With rev-vdW-DF2, we obtain for Ir(acac)(CO)2 adsorbed on Ir(211) precovered with 7.7 CO per nm² (1.82 nm² cell, acac: acetylacetonate) (remark: an adsorbed state may be short-lived; it may split as it lands) a minimum Ir-Ir bond length between adsorbate and surface of 2.62 Å, a nearest surface Ir distance from adsorbate O of 2.14 Å, a nearest surface Ir distance from adsorbate C of 1.98 Å, a longest C-C bond length in the adsorbate of 1.50 Å, a max. C-O bond length (adsorbate) of 1.28 Å and an adsorbate Ir–O bond length of 2.15 Å.